{"formula": "C2Fe3Ru3Sc2", "sg": "P-4m2, tetragonal", "xc": "revPBE", "density of states within about 0.2 eV of the Fermi level [states/eV per atom]": 0.943, "spin polarisation near the Fermi level [%]": -46.15, "largest spin moment on one atom [μB]": 1.110}
{"formula": "Co2CuNi", "sg": "Cmmm, orthorhombic", "xc": "DFT (PBE)", "density of states within about 0.2 eV of the Fermi level [states/eV per atom]": 1.123, "mean Fermi velocity [10⁵ m/s]": 2.682, "spin polarisation near the Fermi level [%]": -71.15, "largest spin moment on one atom [μB]": 1.659}